First-principles data

MoP in P-6m2, bound Cl–vacancy pair, with the vacancy on the Mo site, / PBEsol on rescaled r²SCAN geometries (remark: not checked against measurements) / log10 of the vacancy concentration per host atom required to trap 50% of the Cl at 100 °C -51.3 / log10 of the vacancy concentration per host atom required to trap 50% of the Cl at 400 °C -28.9 / log10 of the vacancy concentration per host atom required to trap 50% of the Cl at 800 °C -18.5
CH3C(CH3)NCCH3* → CH3C(CH2)NCCH3* + H* on Al/Cu-terminated θ-CuAl2(101) / rev-vdW-DF2 / breaking C-H bond distance at the TS 1.62 Å / magnitude of the imaginary frequency at the transition state in the rigid-slab approximation 791 cm^-1 / net charge on the adsorbate at the saddle point (Bader partitioning) -1.22 e / zero-point energy correction to the forward activation energy -0.18 eV
vapor-phase oxidative addition reaction between Ir(acac)(CO)2 and H2S yielding IrH(acac)(SH)(CO)2, acac: acetylacetonate / ωB97X-D3(BJ) / entropy of activation at 298 K with respect to the free reactants (singlet channel, 1 bar standard state) -140.4 J/(mol K) / vibrational zero-point component of Δ‡H on the singlet PES referenced to the separated reactants -1.0 kJ mol⁻¹
4H-SiC in P63mc, interstitial As, 4H polytype, neutral, 1 unpaired electron / HSE06 (partly with r²SCAN force constants) + T-matrix (remark: not checked against measurements; leaves out scattering by the defect's spin or reorientation; from a small supercell, whose images affect the defect strongly) / ν_res, lowest resonant scattering frequency of phonons, sharp or broad, from phase shifts 4.7 THz
α-quartz SiO2 in P3221, Hf on Si's site next to interstitial O, charge +2, spin 1, about C1 symmetry, nucleus: Hf with 6 O at 1.89 to 2.62 Å, part of the defect, 3.44 Å from the atom with the most spin / PBEsol on HSE06 geometries / net spin within the atom's Voronoi cell 0.000 electrons
polar orthorhombic (Pca21) Hf0.5Zr0.5O2 with Ba on 3.12% of the cation sites and compensating vacancies on 1.56% of the O sites, (001) film at +2% biaxial strain, one quasi-random Zr16Hf15BaO63 cell, uniform polarization reversal with oxygen crossing the cation planes, through Pbcm / DFT-LDA (remark: the same calculation in r2SCAN+rVV10 missed its lab check; real films switch at far lower fields) / intrinsic switching field from the maximum slope of the energy path, forward 15.7 MV/cm / ideal coercive field from the steepest point of the switching energy profile, backward 15.8 MV/cm
MoC in P-6m2, vacancy-mediated titanium diffusion, on the Mo sublattice, in a pair with one Mo vacancy / RPBE on r²SCAN geometries (remark: not checked against measurements; activation energies built on it missed their lab check) / migration energy in the (001) plane 2.93 eV / upper limit on the migration energy for diffusion in all three dimensions 3.19 eV / E_saddle,max (solute hops) − E_min (solute–vacancy pair) 1.70 eV
HfZrO4 in Pc, C on O's site, on the O site with 2 Hf + 2 Zr neighbours at a mean 2.19 Å, net spin 1 μB at charge +5 and 0 μB at charge +4 / r²SCAN (remark: it has rearranged away from the named sites; one charge is never the lowest (negative U); an unsure charge correction; a lower structure may be missing) / total mass-weighted distortion ΔQ (+5/+4) 2.39 amu^½ Å / max. atomic displacement, +5/+4 0.22 Å
hexagonal La2O3 in P-3m1, Sr(La)–Hf(La) pair, charge-state-specific ground-state geometry / DD-r²SCAN (remark: unreliable, as a carrier is only weakly bound; depends on the cell's size; not checked against measurements) / change in formation energy per unit tensile biaxial strain in the (001) plane for charge state -2 with the Fermi level at the valence band maximum -18 meV/% / dE_f/dε for uniaxial stress ∥ [100] (ε > 0 in tension, q = -2, EF = E_VBM, min. over orientations) -12 meV/% / formation energy change per unit tensile strain under [100] uniaxial stress, highest value over orientations, q = -2, EF at the valence band maximum 6 meV/%
a free-standing (110) film of 4 cation layers cut from rutile (P42/mnm) TiO2, 2×1 cell, with 1 × (3 O replaced by 2 N) on each face per 38 Å² cell / LDA on r²SCAN+rVV10 geometries (remark: not checked against measurements) / surface energy per unit area (mean of both faces, relative to the crystal and free NH3 and H2O at 0 K) 2.75 J/m2 / ΔE_rxn for the bare film reacting with NH3 to release H2O, per 3 O exchanged for 2 N (negative = exothermic) 4.718 eV / magnitude of the vacuum-level step across the film 0.00 eV
In-Ga-Zn oxide (amorphous, 3:2:1 metal atomic ratio), O atom (bonded to 4 In at 2.12 to 2.50 Å), undefected host, quenched structure no. 6 / LAK on r²SCAN geometries (remark: such values missed their lab check; a learned potential made the glass) / electric quadrupole coupling constant C_Q of the O-17 nucleus 3.65 MHz
freestanding ZrO2 membrane with (001) faces and 6 cation layers, derived from the polar oIII polymorph (Pca2_1), bulk polarization along c, both surfaces with 1 NH3 adsorbed apiece per 27 Å² cell, surface polarity assigned as cleaved / r²SCAN+rVV10 (remark: not checked against measurements; the film left that phase as it relaxed, and what it became depends on the search; rough, as the bare film leaves this phase) / integral adsorption energy per NH3, starting from the uncovered film (negative for exothermic uptake) -1.121 eV
H2O(ads) → OH(ads) + H(ads) on Al-terminated NiAl(100) / rev-vdW-DF2 / breaking O-H bond distance at the TS 1.28 Å / magnitude of the imaginary frequency at the transition state in the rigid-slab approximation 1350 cm^-1 / net charge on the adsorbate at the saddle point (Bader partitioning) -0.74 e / zero-point energy correction to the forward activation energy -0.17 eV
(110) face of bare tantalum, ordered monolayer of the amine C18H39N (R-NH2 → RNH2*, R = octadecyl), areal density 4.35 nm⁻², 1-molecule supercell / rev-vdW-DF2 (remark: not checked against measurements) / energy change per molecule on reaction of the gas with the uncoated surface (negative if energy is released) -2.35 eV / areal reaction energy ΔE/A (uncoated surface and gas as reference, ΔE < 0 favorable) -10.2 eV/nm² / bare-substrate work function 5.04 eV
IrH(CO)4* → Ir(CO)4* + H* on Ir(111) precovered with 5.8 CO/nm², surface cell area 1.03 nm² / harmonic transition-state theory on RPBE//rev-vdW-DF2 (remark: the layer rearranges into a higher form than its reference, and a lower one may exist; only an estimate, as no saddle converged; may be too fast, as any rise to the separated fragments isn't counted) / log10 of the reactive sticking coefficient at 300 °C, neglecting site blocking by the layer -8.6
Hg-substituted GaAs (F-43m, Ga-site dopant fraction 6.25%, dopant concentration 1.4×10²¹ cm⁻³), periodic dopants in charge state q = 0, undoped lattice parameters from r2SCAN, w/o SOC / r²SCAN (remark: not checked against measurements) / Fermi energy below the valence band edge for jellium doping of the pure host to the same hole density 0.346 eV
amorphous Ti72Al18O10 (a-Ti72Al18O10), from a melt-quench simulation / GGA-PBEsol (remark: a learned potential made the glass) / Fermi-level density of states 1.0 states/(eV atom)
gas-phase protolysis Ti(N(CH3)2)2Cl2 + HI → Ti(N(CH3)2)2ClI + HCl / ωB97X-D3(BJ) / new Ti–I bond length in the first product 2.59 Å / MBO of the newly formed Ti–I bond in product 1 1.04 / first product's Hirshfeld charge on titanium 0.40 e / length of the new hydrogen–chlorine bond in the second reaction product 1.28 Å / Mayer's bond order for the new hydrogen-chlorine bond in the second-listed product 0.99
amorphous In-Zn oxide (In:Zn = 2:1), O atom (bonded to 3 In and 1 Zn at 2.09 to 2.18 Å), defect-free, quenched sample 8 / LAK on r²SCAN geometries (remark: such values missed their lab check; a learned potential made the glass) / electric quadrupole coupling constant C_Q of the O-17 nucleus 2.46 MHz
amorphous oxide of In and Ga in the atomic ratio 1:5, O atom (bonded to 3 Ga; 3.32 Å from the defect) at interstitial H (charge +1; as a hydroxyl; nearest metals Ga at 2.3 Å, Ga at 2.5 Å, Ga at 2.6 Å, Ga at 2.7 Å and Ga at 2.9 Å) / r²SCAN (remark: such values missed their lab check; a learned potential made the glass) / electric quadrupole coupling constant C_Q of the O-17 nucleus 4.93 MHz / EFG asymmetry parameter η 0.62
In-Ga-Zn oxide (amorphous, 1:1:2 metal atomic ratio), Zn atom (neighbours O at 1.86, 1.87 and 1.97 Å; nearest metal Ga at 2.89 Å; 2.34 Å from the defect) at an O vacancy (charge +1; the missing O was bonded to 2 Ga and 1 Zn; nearest metals Ga at 1.9 Å, Zn at 2.3 Å, Ga at 2.4 Å, Zn at 3.1 Å and Ga at 3.5 Å) / r²SCAN (remark: a learned potential made the glass; this form is never the stable one in HSE06) / Ns↑ − Ns↓ in the atom's PAW sphere 0.009 electrons / np↑ − np↓ within the atomic PAW sphere 0.024 electrons / d spin density integrated over the atom's PAW sphere 0.024 electrons
binding of C2H7NO to [Ir(H2O)6]³⁺ in water to give [Ir(C2H7NO)(H2O)4]³⁺ and 2 H2O, ligand, in any protonation state: ethanolamine / ωB97M-V/SMD//B3LYP-D4 with 12 explicit outer waters (remark: this method missed its lab check; the method's mean absolute error on like measurements is 2.5 log units) / log10 K_assoc at T = 25 °C 11.9 / standard Gibbs free energy of reaction at 25 °C -68.2 kJ mol⁻¹
substitutional nitrogen (N_O) near the interface in an amorphous HfO2-on-InGaZn4O7 stack, both layers amorphous, interface 2, depth 0.7 Å into a-HfO2, 3 hafnium neighbors / TASK (remark: one site in one model; a metastable level in HSE06; the same calculation in HSE06 missed its lab check) / thermodynamic charge-state transition energy (0/-1) measured from the valence band top of amorphous InGaZn4O7 1.05 eV
amorphous oxide of In and Zn in the atomic ratio 5:1, O atom (bonded to 3 In; 3.52 Å from the defect) at an O vacancy holding two H (charge +2; as one H on metal and a hydroxyl; the missing O was bonded to 3 In; nearest metals In at 2.0 Å, In at 2.1 Å, In at 2.3 Å, Zn at 3.4 Å and In at 3.6 Å) / LAK on r²SCAN geometries (remark: such values missed their lab check; a learned potential made the glass) / electric quadrupole coupling constant C_Q of the O-17 nucleus 3.41 MHz